{"formula": "In3Ag5 intermetallic", "sg": "Pm", "xc": "SevenNet-0 (machine-learned potential)", "modulus of rigidity (Hill average) [GPa]": 8.91, "E_Hill [GPa]": 25.56}